r2SCAN meta-GGA run on K₃Pt₄Cd₄ (space group I4̄3m) finished: heat of formation = -0.30 eV per atom
HSE06 hybrid DFT run on Ca₃(AsO₄)₂ (space group P2₁/c) finished: theoretical direct band gap = 5.59 eV
r2SCAN+rVV10 run on Ba₃Sr₃As₂N₂ (space group P6₃/mmc) finished: ρ_calc = 5.07 g/cm³, formation energy ΔE_cp relative to the most competing phases = 26 meV/atom, E_coh = 3.90 eV per atom
r2SCAN+U run on Cu₂CdO₄ (space group I4₁/amd) finished: ρ_calc = 5.90 g/cm³, formation energy ΔE_cp relative to the most competing phases = 71 meV/atom
r2SCAN meta-GGA run on MnAu₃Al (space group P2₁/m), (201̄) face finished: surface formation energy = 0.92 J m⁻²
r2SCAN meta-GGA run on SrAl₃ (space group P6₃/mmc) finished: G = 35 GPa, E = 88 GPa
HSE06 hybrid DFT run on C₆H₂F₄ (space group P2₁/c) finished: theoretical band gap E_g = 5.34 eV
G0W0 with spin-orbit coupling run on Cd₃Se₂S (space group Cc) finished: theoretical band gap E_g = 1.81 eV
r2SCAN meta-GGA run on Ti₅C₃As₂ (space group R3̄m) finished: r2SCAN electron-phonon resistivity at 300 K in the lowest-resistivity direction, including any SOC correction = 50.24 uOhm cm
r2SCAN+rVV10 run on Ge₂SeS (space group P2₁/m) finished: heat of formation = -0.24 eV per atom
isotropic Eliashberg theory in r2SCAN run on Hf₃ZrN₄ (space group R3̄m) finished: isotropic Eliashberg T_c (r2SCAN) = 12.2 K
r2SCAN+U run on Ca3Mn2Si3O12 (space group I41/a) finished: maximum local magnetic moment = 3.38 μB, saturation magnetic polarisation J_s = 0.00 T, magnetic energy difference ΔE = E_other − E_FM (lowest-energy other order) = -2 meV per magnetic atom